{"formula": "wurtzite beryllium oxide", "case": "P substituting for O, defect charge -1, conc. 1E20 cm-3, w/o free-carrier scattering, directional avg.", "xc": "r2SCAN + T-matrix and Boltzmann transport", "remark": "this method missed its lab check on dopants that give free carriers; the defect's scattering is probably a little low; the change in the bonds probably reaches beyond the atoms calculated", "lattice thermal conductivity κL at 300 K including only the force-constant perturbation of the defect [W/m-K]": 195}
{"formula": "3C-SiC", "sg": "F-43m", "case": "Mo on Si's site, neutral, 2 unpaired electrons, 1e20 defects/cm³", "xc": "r2SCAN + T-matrix and Boltzmann transport", "remark": "this method missed its lab check; leaves out scattering by the defect's spin or reorientation; may not be converged in the phonon mesh", "κph at 300 K for a 20 nm phonon-boundary scattering length [W/m-K]": 30.7, "κph at 300 K for a 100 nm phonon-boundary scattering length [W/m-K]": 68.0, "κph at 300 K for a 1000 nm phonon-boundary scattering length [W/m-K]": 110}
{"formula": "zinc-blende boron phosphide", "case": "Ta substituting for B, charge-neutral, N↑ − N↓ = 2", "xc": "HSE06 (partly with r2SCAN force constants) + T-matrix and Boltzmann transport", "remark": "the same calculation in r2SCAN missed its lab check; leaves out scattering by the defect's spin or reorientation; rough, as it's largely extrapolated to long waves; from a small supercell, whose images affect the defect strongly", "lattice thermal conductivity at 300 K for a defect concentration of 1 × 10²¹ cm⁻³ [W/m-K]": 26.3}
{"formula": "carbon (C)", "sg": "Fd-3m", "case": "substitutional Pd, q = +1, S = 1/2, no scattering by free electrons or holes", "xc": "HSE06 (partly with r2SCAN force constants) + T-matrix and Boltzmann transport", "remark": "the same calculation in r2SCAN missed its lab check on dopants that give free carriers; leaves out scattering by the defect's spin or reorientation; rough, as it's largely extrapolated to long waves; rough, as its spin state depends on the k-points", "lattice thermal conductivity at 300 K for a defect concentration of 1 × 10²¹ cm⁻³ [W/m-K]": 95.5}
{"formula": "alpha-Al2O3", "sg": "R-3c", "case": "P on O's site, charge -1, no free-carrier scattering, 1e20 defects/cm³, averaged over directions", "xc": "PBEsol (partly with r2SCAN force constants) + T-matrix and Boltzmann transport", "remark": "the same calculation in r2SCAN missed its lab check on dopants that give free carriers; the defect's scattering is probably a little low", "κph at 300 K for a 20 nm phonon-boundary scattering length [W/m-K]": 9.92, "κph at 300 K for a 100 nm phonon-boundary scattering length [W/m-K]": 15.3, "κph at 300 K for a 1000 nm phonon-boundary scattering length [W/m-K]": 22.4}
{"formula": "periclase (magnesium oxide)", "case": "As substituting for O, charge state +1, 2 unpaired electrons, free-carrier scattering neglected, defect concentration 1 × 10²⁰ cm⁻³", "xc": "HSE06 (partly with r2SCAN force constants) + T-matrix and Boltzmann transport", "remark": "the same calculation in r2SCAN missed its lab check on dopants that give free carriers; the defect's scattering is probably a little low; leaves out scattering by the defect's spin or reorientation", "κph at 300 K for a 20 nm phonon-boundary scattering length [W/m-K]": 14.3, "κph at 300 K for a 100 nm phonon-boundary scattering length [W/m-K]": 20.6, "κph at 300 K for a 1000 nm phonon-boundary scattering length [W/m-K]": 27.0}
{"formula": "α-gallium oxide", "sg": "R-3c", "case": "Li interstitial, 1×10²⁰ cm⁻³ of defects in the +1 charge state, neglecting phonon-carrier scattering", "xc": "HSE06 (partly with r2SCAN force constants) + T-matrix and Boltzmann transport", "remark": "the same calculation in r2SCAN missed its lab check on dopants that give free carriers; the defect's scattering is probably a little low", "lattice thermal conductivity perpendicular to the c axis at 300 K [W/m-K]": 13.4, "lattice thermal conductivity along the c axis at 300 K [W/m-K]": 14.6}
{"formula": "zinc-blende aluminum phosphide", "sg": "F-43m", "case": "Sn substituting for P, 1×10²⁰ cm⁻³ of defects in the -1 charge state, neglecting phonon-carrier scattering", "xc": "HSE06 (partly with r2SCAN force constants) + T-matrix and Boltzmann transport", "remark": "the same calculation in r2SCAN missed its lab check on dopants that give free carriers", "lattice thermal conductivity κL at 300 K in the mass-only approximation for defect scattering [W/m-K]": 47.6}
{"formula": "bixbyite In2O3", "sg": "Ia-3", "case": "Si on In's site, S6-symmetric In site, charge +1, no free-carrier scattering, 1e20 defects/cm³", "xc": "PBEsol (partly with r2SCAN force constants) + T-matrix and Boltzmann transport", "remark": "the same calculation in r2SCAN missed its lab check on dopants that give free carriers; the defect's scattering is probably a little low", "κph at 300 K for a 20 nm phonon-boundary scattering length [W/m-K]": 3.36, "κph at 300 K for a 100 nm phonon-boundary scattering length [W/m-K]": 5.58, "κph at 300 K for a 1000 nm phonon-boundary scattering length [W/m-K]": 9.37}
{"formula": "wurtzite gallium nitride", "sg": "P6₃mc", "case": "Ta substituting for Ga, defect charge +2, conc. 1E20 cm-3, w/o free-carrier scattering, directional avg.", "xc": "PBEsol (partly with r2SCAN force constants) + T-matrix and Boltzmann transport", "remark": "the same calculation in r2SCAN missed its lab check on dopants that give free carriers; from a small supercell, whose images affect the defect strongly", "lattice thermal conductivity κL at 300 K in the mass-only approximation for defect scattering [W/m-K]": 111}
{"formula": "zinc-blende gallium antimonide", "sg": "F-43m", "case": "H substituting for Sb, q = -2, H displaced from the lattice site on relaxation, similar to a vacancy–interstitial complex, without phonon–carrier scattering", "xc": "PBEsol (partly with r2SCAN force constants) + T-matrix and Boltzmann transport", "remark": "the same calculation in r2SCAN missed its lab check on dopants that give free carriers; the defect's scattering is probably a little low; from a small supercell, whose images affect the defect strongly; the host's gap nearly or wholly closes in this functional; rough, as an atom is too loosely held to be harmonic", "lattice heat conductivity for 1 × 10¹⁷ defects per cubic centimetre at 300 K [W/m-K]": 29.5, "κ_lat(300 K) at a defect concentration of 1×10¹⁸ cm⁻³ [W/m-K]": 26.7, "lattice thermal conductivity κl (300 K, 1e19 defects/cm³) [W/m-K]": 17.1, "lattice thermal conductivity at 300 K for a defect concentration of 1 × 10²⁰ cm⁻³ [W/m-K]": 6.20}
{"formula": "indium gallium zinc oxide (ZnInGaO₄)", "sg": "R3m", "case": "Zr substituting for In, orientationally averaged, ordered configuration, 1×10²⁰ cm⁻³ defects in the +1 charge state, without scattering by free carriers", "xc": "HSE06 (partly with r2SCAN force constants) + T-matrix and Boltzmann transport", "remark": "the same calculation in r2SCAN missed its lab check on dopants that give free carriers; the change in the bonds probably reaches beyond the atoms calculated; the real, disordered material conducts heat much less well", "lattice thermal conductivity κL at 300 K in the mass-only approximation for defect scattering [W/m-K]": 25.2}
{"formula": "m-hafnium oxide", "case": "C substituting for O, orientation average for 1×10²⁰ defects per cm³ of charge -2 on 3-coordinated O sites, excluding phonon scattering by free carriers", "xc": "PBEsol (partly with r2SCAN force constants) + T-matrix and Boltzmann transport", "remark": "the same calculation in r2SCAN missed its lab check on dopants that give free carriers; the defect's scattering is probably a little low; the host's anharmonic force constants fit less well than usual", "κph at 300 K for a 20 nm phonon-boundary scattering length [W/m-K]": 4.71, "κph at 300 K for a 100 nm phonon-boundary scattering length [W/m-K]": 7.05, "κph at 300 K for a 1000 nm phonon-boundary scattering length [W/m-K]": 9.68}
{"formula": "wurtzite AlN", "sg": "P63mc", "case": "Mn on Al's site, neutral, 4 unpaired electrons, 1e20 defects/cm³, averaged over directions", "xc": "PBEsol (partly with r2SCAN force constants) + T-matrix and Boltzmann transport", "remark": "the same calculation in r2SCAN missed its lab check; leaves out scattering by the defect's spin or reorientation; sensitive to a small gap between the defect's levels", "κph at 300 K for a 20 nm phonon-boundary scattering length [W/m-K]": 27.4, "κph at 300 K for a 100 nm phonon-boundary scattering length [W/m-K]": 54.1, "κph at 300 K for a 1000 nm phonon-boundary scattering length [W/m-K]": 83.5}
{"formula": "diamond cubic Si", "sg": "Fd-3m", "case": "vacancy on Si's site, charge +2, no free-carrier scattering, 1e20 defects/cm³", "xc": "PBEsol (partly with r2SCAN force constants) + T-matrix and Boltzmann transport", "remark": "the same calculation in r2SCAN missed its lab check on dopants that give free carriers; the change in the bonds probably reaches beyond the atoms calculated; from a small supercell, whose images affect the defect strongly; a lower structure may have been missed; this charge state may not be the stable one; rough, as an atom is too loosely held to be harmonic; sensitive to a small gap between the defect's levels", "κph at 300 K for a 20 nm phonon-boundary scattering length [W/m-K]": 10.2, "κph at 300 K for a 100 nm phonon-boundary scattering length [W/m-K]": 16.3, "κph at 300 K for a 1000 nm phonon-boundary scattering length [W/m-K]": 21.4}
{"formula": "zinc-blende Ge₀.₅Si₀.₅", "case": "Cr substituting for Ge, ordered structure, neutral charge state, 2 unpaired electrons, defect concentration 1×10²⁰ cm⁻³", "xc": "HSE06 (partly with r2SCAN force constants) + T-matrix and Boltzmann transport", "remark": "the same calculation in r2SCAN missed its lab check; leaves out scattering by the defect's spin or reorientation; from a small supercell, whose images affect the defect strongly; the real, disordered material conducts heat much less well", "lattice thermal conductivity κL at 300 K in the mass-only approximation for defect scattering [W/m-K]": 118, "lattice thermal conductivity κL at 300 K including only the force-constant perturbation of the defect [W/m-K]": 51.9}